r2SCAN+rVV10 with HSE06 band edges predicts that a Fm-3m ThO2(110)/F-43m ZnS(110) junction has a VBM of ThO2 relative to ZnS of -1.88 eV and a CBM of ThO2 relative to ZnS of 0.743 eV.
r2SCAN+rVV10 with HSE06 band edges predicts that a P42/nmc ZrO2(101)/P-3m1 SnS2(0001) junction has a VBM of ZrO2 relative to SnS2 of -0.229 eV and a CBM of ZrO2 relative to SnS2 of 3.18 eV.
r2SCAN+rVV10 with HSE06 band edges gives Fm-3m Ar(100) on Fm-3m CrN(100) a VBM of Ar relative to CrN of -6.40 eV and a CBM of Ar relative to CrN of 2.40 eV.
r2SCAN+rVV10 with HSE06 band edges gives a P63/mmc GaS(0001)/F-43m GaSb(110) junction a VBM of GaS relative to GaSb of -1.48 eV and a CBM of GaS relative to GaSb of 0.187 eV.
r2SCAN+rVV10 with HSE06 band edges predicts that a Fm-3m BaS(100)/Fd-3m Gd2Ti2O7(100) junction (remark: 4f levels left out) has a VBM of BaS relative to Gd2Ti2O7 of 1.61 eV and a CBM of BaS relative to Gd2Ti2O7 of 0.186 eV.
r2SCAN+rVV10 with HSE06 band edges gives a P3221 SiO2(10-10)/P2/c Lu2WO6(101) junction a VBM of SiO2 relative to Lu2WO6 of -0.208 eV and a CBM of SiO2 relative to Lu2WO6 of 2.91 eV.
r2SCAN+rVV10 with HSE06 band edges gives Pm-3m SrTiO3(110) on Fm-3m CeO2(110) a VBM of SrTiO3 relative to CeO2 of 0.0859 eV and a CBM of SrTiO3 relative to CeO2 of -0.0561 eV.
r2SCAN+rVV10 with HSE06 band edges gives Fm-3m NaF(100) on P21/c LaVO4(010), fit 2 a VBM of NaF relative to LaVO4 of -1.05 eV and a CBM of NaF relative to LaVO4 of 2.66 eV.
r2SCAN+rVV10 with HSE06 band edges gives a R-3m CdCl2(0001)/P42/mnm MnF2(100) junction a VBM of CdCl2 relative to MnF2 of -1.50 eV and a CBM of CdCl2 relative to MnF2 of -1.45 eV.
r2SCAN+rVV10 with HSE06 band edges gives a P3121 BeF2(10-10)/I4/mcm AgAuF4(101) junction a VBM of BeF2 relative to AgAuF4 of -4.97 eV and a CBM of BeF2 relative to AgAuF4 of 3.80 eV.
r2SCAN+rVV10 with HSE06 band edges gives Fm-3m KBr(100) on P-4m2 InGaSb2(001) [zincblende (100)], fit 2 a VBM of KBr relative to InGaSb2 of -3.47 eV and a CBM of KBr relative to InGaSb2 of 1.93 eV.
r2SCAN+rVV10 with HSE06 band edges gives a F-43m SiGe(110)/P4/nmm SnO(001) junction a VBM of SiGe relative to SnO of 0.0406 eV and a CBM of SiGe relative to SnO of 0.807 eV.